Computed values

crystal  symmetry  method  remark  calculated bandgap [eV]
monoclinic As$_{2}$BaMnO$_{8}$  C2/m, no. 12  HISS  not the ground state  3.9